Within r2SCANh, Lu4As2O9 [P1] is found to have a net magnetic moment μ of 0.00 μB per atom.
orthorhombic barium indium oxide (temperature: 300, mass of: In, mass: 45.0) was studied in Boltzmann equation in r2SCAN, with In's mass set to 45, where its r2SCAN Boltzmann-transport lattice thermal conductivity κ_lat at 300 K, averaged over x, y and z, with the mass of one element artificially changed equals 3.11 W/m-K, its lattice thermal conductivity along the most conductive direction at 300 K (BTE, r2SCAN, atomic mass of one element changed) equals 3.40 W/m-K, its lattice thermal conductivity along the least conductive direction at 300 K (BTE, r2SCAN, one element's atomic mass modified) equals 2.95 W/m-K, its ratio of maximum to minimum directional lattice thermal conductivity at 300 K from the Boltzmann transport equation with r2SCAN and an altered atomic mass for one element equals 1.15, its orientationally averaged lattice thermal conductivity κ_l at 300 K with monoisotopic elements and mass substitution on one species (Peierls–Boltzmann equation, r2SCAN) equals 3.12 W/m-K and its mean fractional linewidth ⟨Γ/ω⟩ at T = 300 K from the phonon BTE (r2SCAN, one element assigned a different mass) equals 3.23 %.